First-principles data

compound; symmetry; system; method; remark; result
reaction Al(CH3)(Cp)* → Al(Cp)* + CH3* on Al-terminated Al3Ti(110); -; -; rev-vdW-DF2; this method puts whole depositions too far uphill; energy change of the surface reaction, each species adsorbed on its own 0.07 eV
reaction Ti(CH3CH(CH3)OH)(CH3CH(CH3)O)3(NH2)* → Ti(CH3CH(CH3)O)3(NH2)* + CH3CH(CH3)OH* on N/Ti-terminated TiN(100); -; -; RPBE//rev-vdW-DF2; this method puts whole depositions too far uphill; energy change of the surface reaction, each species adsorbed on its own -0.32 eV
V_O with added S near the a-SiO₂/a-InGaZnO₄ interface (model 2); -; d_int = 1.2 Å (in a-InGaZnO₄, from interface #1); HISS; "one site in one model; not checked against measurements"; dissociation energy for release of a free S atom, defect charge q = +1 in both initial and final states 3.64 eV
aqueous conversion of [Co(H2O)6]³⁺ (octahedral, singlet) to [Co(H2O)6]³⁺ (octahedral, quintet); -; -; PBE0-D3(BJ)/SMD//B3LYP-D4 with no outer waters; not checked against measurements; change in standard Gibbs free energy at 25 °C 7.3 kJ/mol
Lu-doped layered hexagonal GaN (8.33% of cation sites, layers held flat); -; film constrained in plane to the (0001) net of the wurtzite phase, equibiaxial strain +3%, alloy modeled by one Ga₄₄Lu₄N₄₈ SQS; GGA-PBEsol; not checked against measurements; "lattice parameter a 3.322 Å; unit-cell parameter c 4.783 Å"
In-Ga-Zn oxide (amorphous, 4:2:3 metal atomic ratio); -; "In atom (neighbours O at 2.09, 2.11, 2.15, 2.17 and 2.23 Å; nearest metal Ga at 3.09 Å; 3.63 Å from the defect) at interstitial H (charge 0; as H on metal; nearest metals Zn at 1.7 Å, In at 2.4 Å, Zn at 3.0 Å, In at 3.2 Å and Zn at 3.2 Å)"; r²SCAN; "a learned potential made the glass; the structure isn't a minimum in HSE06; this method's Ga and In couplings were 30 to 70% too small in two measured radicals; the isotropic part lacks core polarization; this form is never the stable one in HSE06"; "Fermi contact term for ¹¹⁵In -40.7 MHz; ¹¹⁵In hyperfine coupling tensor principal component (smallest in magnitude) -38.3 MHz; intermediate-magnitude principal value of the ¹¹⁵In hyperfine tensor -41.6 MHz; A_max(¹¹⁵In) (hyperfine principal value of largest magnitude) -42.3 MHz"
In-Ga-Zn oxide (amorphous, 2:1:1 metal atomic ratio); -; "In atom (bonded to 5 O; 3.29 Å from the defect) at interstitial H (charge -1; as a hydroxyl; nearest metals In at 2.6 Å, Zn at 2.6 Å, In at 2.6 Å, In at 2.6 Å and Zn at 2.7 Å)"; HSE06 on r²SCAN geometries; "such values missed their lab check, which had only other elements; a learned potential made the glass; it may ionize in a larger cell; metals trap two of the electrons, and in HSE06 such forms are almost never as stable as charge +1; the sign means little, as η is near 1"; C_Q(¹¹⁵In) -209 MHz
elementary step acacH* → acac* + H* on the (111) surface of copper; -; Hacac: acetylacetone (enol), acac: acetylacetonate; rev-vdW-DF2; not checked against measurements; energy change of the surface reaction, each species adsorbed on its own 0.09 eV
gaseous GaH(OMe); -; name: hydrido(methoxo)gallium; CCSD(T)//ωB97X-D3(BJ); not checked against measurements; "ionization energy without geometry relaxation 8.05 eV; first adiabatic ionization energy 7.06 eV; electron affinity at the fixed neutral geometry 1.09 eV; adiabatic electron affinity (AEA) 1.53 eV; anion vertical electron detachment energy (VEDE) 1.94 eV"
hydrogenated amorphous silicon carbide (SiC:H) with 42% H (modelled as Si40C44H60); -; reaction Si-H + NH3 → Si-NH2 + H2 of one molecule with one Si-H bond, at one 1.48 Å bond picked as typical, with the attacked Si bonded to 1 H, 1 C and 2 Si, and the leaving H to 1 Si, at the transition state; r²SCAN+rVV10; "the glass is a bond-switching model; a higher saddle may lie on the way"; "net Bader charge of the silicon atom under attack 0.82 e; Bader charge on the leaving H atom -0.55 e; Bader charge of the nitrogen from the molecule -1.50 e; net atomic charge of the transferred H from Bader analysis 0.41 e"
[Sb(C₂O₄)(OH)₂]- (solvent: water); -; "seesaw, singlet, ligand bound by 2 carboxyl O; ligand, in any protonation state: oxalate"; B3LYP-D4/C-PCM with no outer waters; -; "d(O–H) of the most positively charged hydrogen 0.972 Å; zero point energy EZP 134.6 kJ/mol; CN_Sb 4"
CoSi₂ (cobalt disilicide); Fm-3m; Co monovacancy (V(Co)); PBEsol + dilute-defect thermodynamics; not checked against measurements; effective energy of formation of the defect at low temperature, stoichiometric crystal 0.80 eV
cation-codoped polar orthorhombic HfO₂ containing Lu (3.12% of cation sites) and Nb (3.12% of cation sites); -; unstressed, a single quasi-random Hf₃₀LuNbO₆₄ supercell, uniform P reversal in which polar and spacer layers trade places; r²SCAN; "the same calculation in r2SCAN+rVV10 missed its lab check; another path to the same state is lower; real films switch at far lower fields"; "intrinsic coercive field for forward switching, from the steepest slope of the energy path 18.3 MV/cm; backward intrinsic coercive field (maximum-slope estimate from the switching path) 17.1 MV/cm"
In-Ga-Zn oxide (amorphous, 5:1:3 metal atomic ratio); -; O atom (bonded to 3 In at 2.06 to 2.17 Å), no defects, quench #1; r²SCAN with semicore states; "such values missed their lab check; a learned potential made the glass; the sign means little, as η is near 1"; ¹⁷O quadrupole coupling C_Q (eQV_zz/h) 3.44 MHz
bare Ru(0001); -; "(cyclopentadienyl)tris(dimethylamido)hafnium adsorbed on a full inhibitor layer of diethyl sulfide (bound by Et2S → C2H5S* + C2H5*; 2.5 per nm²), less one molecule per cell,, 1.57 nm² cell"; optB88-vdW//r²SCAN+rVV10; not checked against measurements; ΔE_ads for the molecularly adsorbed state (negative = stable) -1.64 eV
bare WC(0001), ending in W versus methylated amorphous SiO2 (a model of SiOCH), with 2.8 Si-CH3 and 1.4 OH per nm²; -; "initial uptake of bis(ethylcyclopentadienyl)ruthenium after the inhibitor aniline (100 Pa; a layer with a one-molecule gap in each cell wherever it stays), precursor pressure of 10 Pa"; transition-state theory on optB88-vdW//r²SCAN+rVV10 (no better than guessing on published processes); "r2SCAN+rVV10 missed its lab check on sticking probabilities; first steps on ideal surfaces, not a film's selectivity; one patch of a glass that a learned potential made; the slab may have a lower form; this approach missed its lab check on selectivity; uptake on SiOCH is rough; uptake on WC(0001) may be too high"; "decades of uptake selectivity, WC(0001) over SiOCH, at 250 °C 14.7; decades of uptake selectivity, WC(0001) over SiOCH, at 350 °C 12.4"
amorphous InGaZnO4; -; "Ga atom (neighbours O at 1.89, 1.97, 1.98 and 2.04 Å; H at 1.57 Å; nearest metal Zn at 2.67 Å; 1.57 Å from the defect) at interstitial H (charge -1; as H on metal; nearest metals Ga at 1.6 Å, In at 2.5 Å, In at 2.8 Å, In at 3.1 Å and Ga at 3.2 Å)"; LAK ΔSCF on r²SCAN geometries; "not checked against measurements; a learned potential made the glass; usually not the lowest form at this charge; without the cell's charged background, about 0.2 eV higher per unit of positive charge"; Ga 2p binding energy relative to the average for gallium in the defect-free film -0.25 eV
CH₂C(CH₂)NH adsorbate on a Ni/Si-terminated NiSi(010) slab (bulk axes b < a < c); -; -; r²SCAN+rVV10//rev-vdW-DF2; the same calculation in rev-vdW-DF2 missed its lab check; ΔEf (vs. CH₄(g), NH₃(g), H₂(g)) 1.75 eV
disordered RuO₂ adlayer on Ru(0001) with surface OH coverage of 3.8 per nm² (model of native RuOx on Ru); -; reaction MoCl5 → MoCl4* + Cl*, 1.57 nm² supercell; r²SCAN+rVV10; "not checked against measurements; one patch of a glass that a learned potential made; other bonds change too"; ΔE_rxn (separated reactants → adsorbed products) -2.77 eV
otherwise clean Si(001)-2×1; -; reaction Cl* + H* → HCl(g) (recombinative desorption) at facing atoms of two dimer rows (Ge-Cl and Ge-H), 2.36 nm² cell; HSE06-D3(BJ)//r²SCAN+rVV10; "r2SCAN+rVV10 missed its lab check on barriers; a state with two lone dangling bonds may have a lower, spin-polarized form"; "reaction barrier 1.47 eV; energy barrier of the reverse surface reaction, from adsorbed products 0.19 eV; effective energy barrier including the desorption step (largest climb from any state to any later state) 1.70 eV"
OH-terminated amorphous Al₂O₃ (7.2 OH nm⁻²); -; "reaction O-H* + Ru(EtCp)2 → O-Ru(EtCp)* + EtCpH (Ru(EtCp)2 = bis(ethylcyclopentadienyl)ruthenium) at a full inhibitor layer of ethanol (bound by EtOH + OH* → C2H5O* + H2O; 5.4 per nm²), cell footprint 1.11 nm², gas pressure set to 10 Pa"; transition-state theory on ωB97M-V//r²SCAN+rVV10; "not checked against measurements; a higher saddle may lie on the way; from a constrained structure, not a true saddle; one patch of a glass that a learned potential made; the slab has a lower form; with estimated vibrations"; "kB T² d ln k/dT for the reaction from the adsorbed state at 250 °C 4.56 eV; log10 of the first-order rate constant for reaction of the adsorbed species, in s⁻¹, at 250 °C -32.0; base-10 logarithm of the reactive sticking coefficient, 250 °C -42.7"
initially clean anatase TiO₂(101) after substitution of 5.2 O atoms per nm², each by 2 Cl; -; reaction O(surface) + Cl2(g) → 2 Cl(surface) + 1/2 O2(g), 1.16 nm² surface cell; HSE06//r²SCAN+rVV10; not checked against measurements; integral reaction energy at this coverage, averaged from zero coverage 0.31 eV
heavily doped Ge (Fd-3m) with B substituting for 1.85% of the host atoms (8.1×10²⁰ cm⁻³); -; periodic arrangement of neutral dopant atoms, undoped bulk r2SCAN cell dimensions, without spin-orbit coupling, E_CBM evaluated at L; r²SCAN; not checked against measurements; number of free holes per dopant atom 1
amorphous SiO₂ surface with a coverage of 4.1 OH/nm²; -; "etch step (*O)2Si(OH)2 + H2O(g) + H2O(g) → (*O)Si(OH)3 + *OH + H2O(g) (H2O breaking the Si-O back bond, with a second H2O as the proton's relay; once the site has reacted with 1 H2O), scission of the 1.63 Å bond at the Si with starting Si-O bonds of 1.62, 1.63, 1.63 and 1.64 Å, in-plane cell area 1.45 nm²"; rev-vdW-DF2//r²SCAN+rVV10; "r2SCAN+rVV10 missed its lab check on barriers; a higher saddle may lie on the way; one patch of a glass that a learned potential made; one site of one small amorphous model; the surface is metastable, as it has a lower form"; "activation energy from the adsorbed state 1.15 eV; transition-state energy relative to the separated reactants -0.20 eV; backward activation energy Ea,b (adsorbed products as reference) 0.73 eV"